Calculated properties

Crystal  Space group  System  Theory  Remark  Result
aqueous species Ta(O₂)₂(OH)₂(H₂O)⁻  -  distorted pentagonal bipyramidal, singlet, ligand bound by 4 O; ligand, in any protonation state: peroxide  B3LYP-D4/C-PCM with no outer waters  -  highest harmonic vibrational frequency 3825 cm-1
zinc-blende SiGe  F4̄3m  substitutional Y impurity at the Si site, an ordered alloy, in its lowest form at each charge  DFT-HSE06  not checked against measurements  hydrostatic strain-induced shift in formation energy for charge state q = 0 at ΔV/V = -1.5% 129 meV; hydrostatic strain-induced shift in formation energy for charge state q = 0 at ΔV/V = +1.5% -135 meV; ΔE_form (+1% strain, uniaxial stress ∥ [110], q = 0, most stable orientation) -70 meV
Ta₃N₅ (amorphous)  -  one H2O molecule, at one cell's lowest site, centred 2.43 Å from the nearest atom of the undisturbed glass, closest contact H to N 1.54 Å  rev-vdW-DF2 on r²SCAN+rVV10 geometries  not checked against measurements; a learned potential made the glass; for the intact gas, which may also react with the glass  solution energy (relative to the free gas, negative if bound) -1.25 eV
SiBrI₂* decomposition to SiI₂* + Br* on the Si termination of C49-TiSi₂(021) in the a < c < b cell setting  -  -  harmonic transition-state theory on RPBE//rev-vdW-DF2  an adsorbate has partly split; the barrier may be far too high, as the path may not begin at the reactant's lowest pose; an earlier saddle may be higher  common logarithm of the rate constant of the back reaction in s⁻¹ per site, at 300 °C and unit coverages 4.4
quartz (silicon dioxide)  P3₂21  substitutional Pd impurity at the Si site  DFT-HSE06  less sure for a partly filled d or f shell; the host's gap may be too narrow  (2-/3-) triple acceptor level above the valence band 7.23 eV; (2-/3-) triple acceptor level below the conduction band 0.60 eV
gas-phase ion-pair formation e⁻ + SiH2(nBu) → SiH(nBu)⁺ + H⁻ + e⁻  -  -  r²SCAN-D4//ωB97X-D3(BJ)  not checked against measurements  thermochemical threshold at 0 K 9.62 eV
an O vacancy in amorphous In-Ga-Zn oxide (In:Ga:Zn = 1:2:1)  -  171-atom sample no. 7, Fermi level at the conduction band minimum, against ½O2  DFT-HSE06  a learned potential made the glass; not checked against measurements  E_f + E_m (lowest formation energy, long-range migration barrier), q = +2 4.08 eV
wurtzite AlN  P63mc  interstitial H, charge 0, spin 1/2, about C3v symmetry, nucleus: Al with 4 N at 1.88 to 1.90 Å, 3.69 Å from the atom with the most spin, mean of 3 alike  DD-PBE0 on HSE06 geometries  this charge is never the stable one  ²⁷Al nuclear quadrupole coupling constant (NQCC) 1.86 MHz; net spin within the atom's Voronoi cell 0.004 electrons
W₂C (tungsten semicarbide)  P3̄1m  H in an interstitial position, another low site, H takes a site of C and pushes that atom out, H next to 6 W, host C displaced off the lattice sites, 0.42 Å from the nearest ideal C site  PBEsol on rescaled r²SCAN geometries  not checked against measurements  energy above the r2SCAN ground-state configuration (H coordinated by 6 W and 2 C, ZPE not included) 0.30 eV
gaseous SiH3(OiPr)  -  name: isopropoxysilane  PBE0-D3(BJ)//ωB97X-D3(BJ)  not checked against measurements  vertical ionization potential 9.99 eV; adiabatic ionization energy 9.49 eV
β-silicon nitride  -  pair made of O in an interstitial position and a substitutional C impurity at the N site, charge +2, spin 1/2, on the N site with 3 Si at a mean 1.73 Å, about C1 symmetry, nucleus: Si with 4 N at 1.70 to 1.92 Å, 2.75 Å from the atom with the most spin  r²SCAN on HSE06 geometries  the isotropic part lacks core polarization  ²⁹Si Fermi contact term -64.3 MHz; anisotropic ²⁹Si hyperfine constant b (A∥ = a + 2b) -3.62 MHz
gas-phase reaction WOF → WO + F  -  -  ωB97M(2)//PBE0-D3(BJ)  spin-orbit coupling is treated only roughly; a ground state's spin is unsure  enthalpy of reaction at 298 K 566.6 kJ mol⁻¹
a 4-atom Rh cluster on Si(111), with one CH3 on each top Si atom  -  lowest form found, unreacted with the surface  DFT-PBEsol  the same calculation in r2SCAN+rVV10 missed its lab check; may include a change of the surface itself; an atom lies within the surface; includes the cost of raising sunken adatoms to the surface; rests on an intact structure that is metastable against reacting with the surface  energy per atom to break the cluster up completely into isolated adatoms on the surface -2.44 eV; dissociation energy for loss of one atom as an isolated adatom -2.19 eV
vacuum-separated ZrO₂ (111) slab containing 10 cation planes and constructed from the non-centrosymmetric orthorhombic structure (space group Pca2_1)  -  polar axis c, with 4 H2O taken up on each face and 1 × (H⁺ taken off on the positive face and H⁺ added on the negative face) per 46 Å² cell  one-shot HSE06 on r²SCAN+rVV10 orbitals and geometries  not checked against measurements; some molecules are loosely bound and turn easily; sensitive to the arrangement of H; the k-mesh can miss a band edge  ionization energy at the positive polar face 7.06 eV; ionization potential (IP) of the negative polar face 6.01 eV; electron affinity (EA) on the face with positive polarisation charge 1.56 eV; electron affinity E_vac − E_C on the side with negative bound polarization charge 0.51 eV; computed E_g (counting any surface states) 5.5 eV
HfZrO4  P-1  interstitial W, an ordered alloy, with the pure elements as reservoirs  DFT-HSE06  a lower state may be missing; a hybrid suits this metal reservoir poorly; not checked against measurements  ΔH_f (E_F = E_VBM + E_g/2) 3.98 eV; most stable charge state with the Fermi level at midgap 3 e; formation energy at the VBM for charge state +5 -8.49 eV; formation energy at the VBM for charge state +4 -6.61 eV; formation energy at the VBM for charge state +3 -4.20 eV; formation energy at the VBM for charge state +2 -1.03 eV
isolated neutral Ge–Hg atom pair  -  lowest electronic state found, relative to the separate atoms  scalar-relativistic LDA  not checked against measurements  E_int at R = 1.4 Å 32.72 eV; E_int at R = 1.5 Å 20.42 eV; E_int at R = 1.6 Å 12.50 eV; E_int at R = 1.8 Å 4.100 eV; E_int at R = 2 Å 0.654 eV; E_int at R = 2.2 Å -0.653 eV
amorphous In-Zn oxide (In:Zn = 1:3)  -  In atom (neighbours O at 2.11, 2.18, 2.19 and 2.27 Å; nearest metal Zn at 3.01 Å; 2.17 Å from the defect) with the most spin in its sphere at an O vacancy (charge +1; the missing O was bonded to 2 In and 1 Zn; nearest metals Zn at 1.8 Å, In at 2.2 Å, In at 2.3 Å, Zn at 3.2 Å and Zn at 3.3 Å)  HSE06 on r²SCAN geometries  not checked against measurements; a learned potential made the glass; it may ionize in a larger cell; this method's Ga and In couplings were 30 to 70% too small in two measured radicals; the isotropic part lacks core polarization; this form is never the stable one in HSE06  isotropic hyperfine parameter a for In-115 3872 MHz; smallest-magnitude principal value of the ¹¹⁵In hyperfine tensor 3793 MHz; principal value of A(¹¹⁵In) with the second-largest magnitude 3802 MHz; principal value of A(¹¹⁵In) with the largest magnitude 4021 MHz
Hf₃Te₂  I4/mmm  r2SCAN structure  DFT-r2SCAN  without dispersion, so weakly bound layers or chains may lie too far apart  (ρ₀λ)_a, constant mean free path 19.0 ×10⁻¹⁶ Ω m²; ρλ along the c axis at constant λ 278 ×10⁻¹⁶ Ω m²; constant-mean-free-path ρλ (harmonic mean over the three principal axes) 27.6 ×10⁻¹⁶ Ω m²
CH₂C* dissociation into CH₂* and C* on Ir(111)  -  -  rev-vdW-DF2  not checked against measurements  surface reaction energy ΔE, each adsorbate in its own cell 0.69 eV
the aqueous cleavage of the Si-O bond of Si(OSiH3)2Cl-OSiH3 (a cluster model of SiO2) by acid hydrolysis with H3O⁺  -  3 further explicit waters, etchant at 1 mol/L, a second alternative to the lowest path found, associative path  PBE0-D3(BJ)/SMD//B3LYP-D4  this method missed its lab check; probably too high, as the hydronium must stay beside the bond  Gibbs energy of activation at 25 °C taken as the largest increase from the reactants or any preceding minimum 127.9 kJ mol⁻¹
removal of one chlorine atom from an isolated IrFCl molecule to leave IrF  -  -  CCSD(T)//ωB97X-D3(BJ)  not checked against measurements; includes a large, rough spin-orbit shift  bond dissociation energy D_0 4.12 eV
gas-phase dissociation SnHEt2 → SnHEt + C2H5  -  -  PBE0-D3(BJ)//ωB97X-D3(BJ)  not checked against measurements  bond dissociation energy D_0 1.54 eV
substitutional Zn at the Ni site 0.3 Å below the Ni/Si-terminated NiSi(111) surface  -  axes b < a < c, Zn relaxes off the site  r²SCAN+rVV10 on rescaled rev-vdW-DF2 geometries  the same calculation in rev-vdW-DF2 missed its lab check on pure metals  E_f(Zn_Ni) vs. solid Zn and FM bulk Ni 0.96 eV; E_seg (vs. equivalent site 4.0 Å deep, negative when this site is preferred) -1.14 eV
gaseous GeCp2  -  name: bis(cyclopentadienyl)germanium  ωB97M-V without VV10//ωB97X-D3(BJ)  -  μ 0.07 D
periodic bulk crystal of InF₃  R-3c  etch reaction InF3(s) + 2 PMe3(g) → InF3(PMe3)2(g)  ωB97M-V//r²SCAN+rVV10  only r2SCAN+rVV10 has a lab check's verdict  net reaction energy per atom removed 0.86 eV
the reaction CHCO* → CH* + CO* on W(110)  -  -  harmonic transition-state theory on rev-vdW-DF2  this method missed its lab check on barriers  log10(k_f/s⁻¹) at 200 °C 4.7; log10(k_f/s⁻¹) at 300 °C 6.2; log10(k_f/s⁻¹) at 400 °C 7.2; common logarithm of the rate constant of the back reaction in s⁻¹ per site, at 300 °C and unit coverages 2.4
reaction Ti(N(CH3)2)(Cp)* → Ti(Cp)* + N(CH3)2* on Si-terminated TiSi(210) (axes b < c < a)  -  -  rev-vdW-DF2  -  transition-state Ti–N bond length for the bond being broken 3.36 Å; magnitude of the imaginary vibrational wavenumber at the saddle point, slab kept rigid 78 cm-1; net Bader charge of the adsorbate at the transition state 0.16 e; ZPE(TS) − ZPE(reactant state) -0.05 eV
*MoCl₅ → *MoCl₄ + *Cl on t-MoSi₂(112) (tetragonal phase, Si-terminated)  -  -  harmonic transition-state theory on optB88-vdW//rev-vdW-DF2  the same calculation in rev-vdW-DF2 missed its lab check on barriers  log10(k_f/s⁻¹) at 200 °C 12.9; log10(k_f/s⁻¹) at 300 °C 12.9; log10(k_f/s⁻¹) at 400 °C 13.0; common logarithm of the rate constant of the back reaction in s⁻¹ per site, at 300 °C and unit coverages 6.7; log₁₀ of the surface reaction probability per collision from the gas phase at 300 °C 0.0
fluorosilicate glass (SiOF) with 7% F (modelled as Si36F8O68)  -  reaction Si-O + HF → Si-F + H-O of one molecule with one Si-O bond, at one 1.63 Å bond picked as typical, with the attacked Si bonded to 4 O, and the leaving O to 2 Si at an angle of 130° to the bond  r²SCAN on r²SCAN+rVV10 geometries  barely checked against measurements; the glass is a bond-switching model; probably about 0.2 eV too low, to judge by coupled cluster on molecules  saddle-point energy (isolated molecule + pristine glass taken as zero) 1.11 eV; reaction barrier measured from the molecule's most stable state beside the bond 0.96 eV
In-Ga-Zn oxide (amorphous, 1:1:2 metal atomic ratio)  -  O atom (bonded to 1 Ga and 2 Zn at 1.84 to 1.95 Å), defect-free, quenched sample 2  LAK on r²SCAN geometries  such values missed their lab check; a learned potential made the glass  ¹⁷O C_Q 3.38 MHz
SiCl₄ adsorbed on Pt(111)-(2×2)-O with 0.25 ML O in fcc hollows  -  coverage 0.94 per nm², reacted: split into SiCl3 (on O and Pt) and Cl (on Pt), 1 Si-Cl bond opened  vdW-DF2  not checked against measurements; other products may be lower  E_ads for reactive adsorption from the gas phase (negative if exothermic) -1.21 eV
TaSi₂(101̄2) slab with one Pt atom substituted at the Ta site 4.2 Å below its Si-terminated surface  -  -  rev-vdW-DF2  -  height of Pt relative to the top atomic plane of the clean surface -4.21 Å; deviation of the platinum atom from the regular lattice position 0.11 Å; shortest Pt–Si distance 2.60 Å; q_Bader(Pt) -1.02 e; maximum host-atom displacement Δr_max 0.23 Å